{"formula": "ScHf2N3", "sg": "Immm", "xc": "hybrid DFT (HSE06)", "calculated energy gap [eV]": 0.00}